First-principles data

Compound; Space group; Theory; Result
ordered SnTe0.25S0.75; P-1, No. 2; r²SCAN+rVV10; "G-modulus 19 GPa; Young's modulus E 47 GPa"
V3Mn2Ru; P4/mmm, No. 123; OFR2; "ρ_calc 8.34 g/cc; electronic DOS g(EF) 0.74 per eV per atom"
scandium monoselenide; P6_3/mmc, No. 194; DFT (r2SCAN); magnetization M 0.0 μB/atom
As2TeSe5; Cmcm; r²SCAN+D4; formation energy per atom 0.0 eV per atom
YBi2O4I; P4/mmm, No. 123; r²SCAN+rVV10; "ρ_calc 7.97 g/cc; energy relative to competing phases -68 meV/atom; cohesive energy per atom 4.94 eV per atom"
Zn3BeTe4; P-43m; HSEsol; formation energy per atom -0.5 eV per atom
Ag2B2SeS3; C2, No. 5; DFT (r2SCAN); V/N 17 Å³/atom
Ga4GeSb2Te; I-42m, No. 121; strained cells' levels (r²SCAN, without spin-orbit coupling); deformation potential constant E1 for electrons 6.5 eV